Simulation summary

[PBEsol] NbPtGe(010) surface (space group No. 62), 5.9 Å film: electronic DOS in a window of about ±0.2 eV centered on the Fermi energy = 0.788 states/eV per atom
[PBEsol] Al3In3P2As3Sb (space group No. 25): cell volume per atom = 25.4 Å3/atom